First-principles data

Compound; Symmetry; Theory; Result
ZrAu5; P-62m; r2SCAN meta-GGA; "absorption of a small sphere in water (400 to 700 nm) 13 μm²/μm³; absorption of a small sphere in water (700 to 1350 nm) 8.7 μm²/μm³"
Y₂CoP; Amm2; r2SCAN meta-GGA; states at the Fermi level 0.50 per eV per atom
BaGa₂SiSe₆; P1; r²SCAN+rVV10; bulk modulus 35 GPa
wurtzite CdTe; P6₃mc; r²SCAN + SOC; "valence spin splitting 0.00 meV; conduction spin splitting 0.00 meV; conduction spin splitting coefficient α 0.13 eV Å"